Simulation summary

r2SCAN predicts that the (100) surface plane of Ag1 Al2 Si1 Sr1 [Imm2] (8.4 Å thick layer) has a surface energy per unit area of 1.03 J/m².

r2SCAN+SOC gives a Sb_{Sn} center in hexagonal Ni3Sn (1 in every 6 substituted) (remark: doubtful: it includes the strain energy of another functional's geometry) a ΔE_sub of 0.12 eV.